First-principles data

| Compound | Case | Functional | Remark | Result |
|---|---|---|---|---|
| clean Si(001)-2×1 | band of the rock of SiH2 bonded to Si (mixed with the wag of SiH2 bonded to Si; one mode per cell) at the reacting site after the step Si2H6(g) → Si2H5* + H* (at the two atoms of one dimer (bare Si and bare Si)), 2.4 nm² cell | rev-vdW-DF2 | not checked against measurements; the product may have lower forms | infrared intensity (per cell, field normal to the surface) 14 km/mol |
| a-SiO2 surface at a coverage of 4.1 OH/nm² | band of the rock of CH3 bonded to N (mixed with the rock of CH3 bonded to C; the lower in wavenumber of 2 such; 4 modes per cell) at the reacting site after the step O-H* + O-Hf(NEtMe)3* → (O)2Hf(NEtMe)2* + HNEtMe (earlier: Hf(NEtMe)4 binds at O-H and loses NEtMe as HNEtMe), 1.5 nm² supercell | PBEsol | not checked against measurements; one small patch, and a learned potential made the glass; the product may have lower forms; rough, from few k-points | infrared intensity (per cell, summed over both in-plane directions) 7.4 km/mol |